rhombohedral Cu2AlInO4 (R-3m) (using the Cu2InGaO4 cell parameters) was studied in HSE06, where its elastic stiffness constant C33 equals 395.5 GPa, its elastic stiffness constant C44 equals 28.82 GPa, its ν_VRH equals 0.337, its polycrystalline longitudinal sound velocity equals 5.893 km s⁻¹, its polycrystalline shear wave velocity equals 2.922 km s⁻¹ and its θD from elastic constants equals 422.4 K.
COSe (R3m) was studied in vdW-DF3-opt1, where its elastic stiffness constant C33 equals 38.66 GPa, its elastic stiffness constant C44 equals 3.31 GPa and its ν_VRH equals 0.253.
Within r²SCAN, tetragonal TaW6Ru (P4/mmm) is found to have an elastic stiffness constant C33 of 476.9 GPa, an elastic stiffness constant C44 of 133.3 GPa, a ν_VRH of 0.310, a polycrystalline longitudinal sound velocity of 5.139 km s⁻¹, a polycrystalline shear wave velocity of 2.697 km s⁻¹ and a θD from elastic constants of 357.4 K.
trigonal SrPbTeO6 (P312) (using the SrSnTeO6 cell parameters) was studied in PBEsol, where its elastic stiffness constant C33 equals 108.2 GPa, its elastic stiffness constant C44 equals 43.97 GPa, its ν_VRH equals 0.337, its polycrystalline longitudinal sound velocity equals 4.952 km s⁻¹, its polycrystalline shear wave velocity equals 2.459 km s⁻¹ and its θD from elastic constants equals 335.9 K.
tetragonal ZrPt6Ag (P4/mmm) was studied in PBEsol, where its elastic stiffness constant C33 equals 325.9 GPa, its elastic stiffness constant C44 equals 107.3 GPa, its ν_VRH equals 0.340, its polycrystalline longitudinal sound velocity equals 4.438 km s⁻¹, its polycrystalline shear wave velocity equals 2.186 km s⁻¹ and its θD from elastic constants equals 292.3 K.
RuNi3Al4 (P4/mmm) was studied in HSE06, where its elastic stiffness constant C33 equals 274.9 GPa, its elastic stiffness constant C44 equals 127.9 GPa, its ν_VRH equals 0.269, its polycrystalline longitudinal sound velocity equals 6.974 km s⁻¹, its polycrystalline shear wave velocity equals 3.919 km s⁻¹ and its θD from elastic constants equals 565.3 K.
MnWP2 (P63/mmc) was studied in LDA, where its elastic stiffness constant C33 equals 428.0 GPa, its elastic stiffness constant C44 equals 215.8 GPa, its largest single-site spin moment (m_max) equals 1.293 μB, its spin-orbit-induced magnetic anisotropy energy (positive for an easy axis) equals -0.143 meV atom⁻¹, its uniaxial magnetocrystalline anisotropy constant Ku (positive for easy axis) equals -1.780 MJ/m³ and its orbital magnetic moment of the most magnetic element equals 0.014 μB.
NiAs-type magnesium selenide was studied in optB88-vdW, where its elastic stiffness constant C33 equals 145.6 GPa, its elastic stiffness constant C44 equals 29.33 GPa, its ν_VRH equals 0.267, its polycrystalline longitudinal sound velocity equals 5.220 km s⁻¹, its polycrystalline shear wave velocity equals 2.943 km s⁻¹ and its θD from elastic constants equals 351.7 K.
tetragonal ScTa2Ga4 (I4/mmm) (using the ScV2Ga4 cell parameters) was studied in PBEsol, where its elastic stiffness constant C33 equals 388.4 GPa, its elastic stiffness constant C44 equals 111.2 GPa, its ν_VRH equals 0.278, its polycrystalline longitudinal sound velocity equals 5.838 km s⁻¹, its polycrystalline shear wave velocity equals 3.238 km s⁻¹ and its θD from elastic constants equals 435.0 K.
Within PBEsol, Ta2Au2C (R-3m) is found to have an elastic stiffness constant C33 of 330.5 GPa, an elastic stiffness constant C44 of 84.07 GPa, a ν_VRH of 0.365, a polycrystalline longitudinal sound velocity of 4.168 km s⁻¹, a polycrystalline shear wave velocity of 1.923 km s⁻¹ and a θD from elastic constants of 261.2 K.
Within PBEsol, tetragonal Hf3Si2 (P4/mbm) is found to have an elastic stiffness constant C33 of 206.5 GPa, an elastic stiffness constant C44 of 125.1 GPa, a ν_VRH of 0.226, a polycrystalline longitudinal sound velocity of 5.065 km s⁻¹, a polycrystalline shear wave velocity of 3.013 km s⁻¹ and a θD from elastic constants of 382.1 K.
TlInF6 (R-3) was studied in r²SCAN, where its elastic stiffness constant C33 equals 63.81 GPa, its elastic stiffness constant C44 equals 34.35 GPa, its ν_VRH equals 0.191, its polycrystalline longitudinal sound velocity equals 2.769 km s⁻¹, its polycrystalline shear wave velocity equals 1.712 km s⁻¹ and its θD from elastic constants equals 227.1 K.
Within r²SCAN, GdAgOSe (P4/nmm) is found to have an elastic stiffness constant C33 of 105.4 GPa, an elastic stiffness constant C44 of 29.07 GPa, a largest single-site spin moment (m_max) of 6.920 μB, a ν_VRH of 0.296, a polycrystalline longitudinal sound velocity of 4.067 km s⁻¹ and a polycrystalline shear wave velocity of 2.190 km s⁻¹.
Within AM05, tetragonal AgAlSe2 (silver aluminium diselenide) (P42/m) is found to have an elastic stiffness constant C33 of 44.02 GPa, an elastic stiffness constant C44 of 1.38 GPa, a ν_VRH of 0.302, a polycrystalline longitudinal sound velocity of 1.904 km s⁻¹, a polycrystalline shear wave velocity of 1.013 km s⁻¹ and a θD from elastic constants of 109.1 K.
Within r²SCAN, tetragonal Rh8Li3ZnGe4 (I4/mmm) is found to have an elastic stiffness constant C33 of 230.3 GPa, an elastic stiffness constant C44 of 71.57 GPa, a ν_VRH of 0.287, a polycrystalline longitudinal sound velocity of 5.235 km s⁻¹, a polycrystalline shear wave velocity of 2.863 km s⁻¹ and a θD from elastic constants of 403.2 K.
Within PBEsol, ZrAgIn (P-62m) is found to have an elastic stiffness constant C33 of 132.0 GPa, an elastic stiffness constant C44 of 64.57 GPa, a ν_VRH of 0.316, a polycrystalline longitudinal sound velocity of 4.475 km s⁻¹, a polycrystalline shear wave velocity of 2.323 km s⁻¹ and a θD from elastic constants of 286.0 K.
Within HSE06, Ac2SeH4 (R-3m) is found to have an elastic stiffness constant C33 of 120.4 GPa, an elastic stiffness constant C44 of 30.03 GPa, a ν_VRH of 0.243, a polycrystalline longitudinal sound velocity of 4.023 km s⁻¹, a polycrystalline shear wave velocity of 2.343 km s⁻¹ and a θD from elastic constants of 299.9 K.
Within r²SCAN, tetragonal LaYBi2 (P4/mmm) is found to have an elastic stiffness constant C33 of 129.5 GPa, an elastic stiffness constant C44 of 21.76 GPa, a ν_VRH of 0.250, a polycrystalline longitudinal sound velocity of 3.526 km s⁻¹, a polycrystalline shear wave velocity of 2.035 km s⁻¹ and a θD from elastic constants of 206.9 K.
Within r²SCAN, tetragonal ScPt6Zn (P4/mmm) is found to have an elastic stiffness constant C33 of 315.4 GPa, an elastic stiffness constant C44 of 114.8 GPa, a ν_VRH of 0.321, a polycrystalline longitudinal sound velocity of 4.471 km s⁻¹, a polycrystalline shear wave velocity of 2.294 km s⁻¹ and a θD from elastic constants of 308.5 K.
Within HSE06, hexagonal Zr6RuCd2 (P-62m) is found to have an elastic stiffness constant C33 of 154.7 GPa, an elastic stiffness constant C44 of 34.29 GPa, a ν_VRH of 0.335, a polycrystalline longitudinal sound velocity of 4.424 km s⁻¹, a polycrystalline shear wave velocity of 2.204 km s⁻¹ and a θD from elastic constants of 263.9 K.
tetragonal ScZr4TiSi4 (P4/m) was studied in PBEsol, where its elastic stiffness constant C33 equals 200.3 GPa, its elastic stiffness constant C44 equals 117.9 GPa, its ν_VRH equals 0.230, its polycrystalline longitudinal sound velocity equals 6.933 km s⁻¹, its polycrystalline shear wave velocity equals 4.106 km s⁻¹ and its θD from elastic constants equals 519.0 K.
trigonal ZnPtF6 (P-31c) was studied in PBEsol, where its elastic stiffness constant C33 equals 93.91 GPa, its elastic stiffness constant C44 equals 39.18 GPa, its ν_VRH equals 0.264, its polycrystalline longitudinal sound velocity equals 3.579 km s⁻¹, its polycrystalline shear wave velocity equals 2.026 km s⁻¹ and its θD from elastic constants equals 291.1 K.
hexagonal SrFe2O6 (P63/mcm) was studied in r²SCAN (remark: not the ground state), where its elastic stiffness constant C33 equals 144.4 GPa, its elastic stiffness constant C44 equals 39.96 GPa, its largest single-site spin moment (m_max) equals 2.465 μB, its ν_VRH equals 0.315, its polycrystalline longitudinal sound velocity equals 6.381 km s⁻¹ and its polycrystalline shear wave velocity equals 3.316 km s⁻¹.
Within PBEsol, rhombohedral Y5N (R-3m) is found to have an elastic stiffness constant C33 of 115.0 GPa, an elastic stiffness constant C44 of 15.44 GPa, a ν_VRH of 0.286, a polycrystalline longitudinal sound velocity of 4.328 km s⁻¹, a polycrystalline shear wave velocity of 2.368 km s⁻¹ and a θD from elastic constants of 266.8 K.